{"formula": "a-HfO2/ML-WSe2", "case": "Hf atom (bonded to 6 O at 1.98 to 2.34 Å; 2.4 Å from the defect's centre; 2.5 Å into the amorphous HfO2 from the interface) at an O vacancy (charge +2; 1.5 Å into the amorphous HfO2 from the interface) in a stack", "xc": "HSE06 on HSE06+D3(BJ) geometries", "remark": "one small model of the interface; includes a wider rearrangement of the stack", "hafnium partial atomic charge (IAO scheme, ground state) [e]": 1.51}
{"formula": "orthorhombic Hf0.5Zr0.5O2(100)/amorphous SiO2 stack", "case": "Hf atom (bonded to 6 O at 1.98 to 2.41 Å and 2 F at 2.09 to 2.35 Å; bonded to the added F; 1.4 Å into the orthorhombic Hf0.5Zr0.5O2 from the interface) at an O vacancy with added 2 F (charge +2; 0.3 Å into the orthorhombic Hf0.5Zr0.5O2 from the interface) in a stack", "xc": "HSE", "remark": "one small model of the interface; the alloy is an ordered stand-in; the defect has rebonded away from its first site", "hafnium partial atomic charge (IAO scheme, ground state) [e]": 1.64}
{"formula": "monoclinic HfO2(001) on amorphous SiO2", "case": "Hf atom (bonded to 5 O at 1.95 to 2.12 Å; 2.1 Å from the defect's centre; 1.7 Å into the monoclinic HfO2 from the interface) at an O vacancy (charge +2; 3.5 Å into the monoclinic HfO2 from the interface) in a stack", "xc": "HSE", "remark": "one small model of the interface; atoms move off their sites; the defect has rebonded away from its first site", "hafnium partial atomic charge (IAO scheme, ground state) [e]": 1.56}
{"formula": "a-HfO2/ML-WS2", "case": "Hf atom (bonded to 7 O at 2.03 to 2.26 Å; 2.7 Å from the defect's centre; 4.8 Å into the amorphous HfO2 from the interface) at interstitial H (charge +1; 5.8 Å into the amorphous HfO2 from the interface) in a stack", "xc": "HSE06 on HSE06+D3(BJ) geometries", "remark": "one small model of the interface", "hafnium partial atomic charge (IAO scheme, ground state) [e]": 1.55}